First-principles data

| formula | space group | functional | remark | energy of mixing from ScS and YS in the Fm-3m structure [meV/atom] |
|---|---|---|---|---|
| Y<sub>3</sub>ScS<sub>4</sub> | Pm-3m, #221 | DFT-LDA | doubtful: it includes the strain energy of another functional's geometry | 30.82 |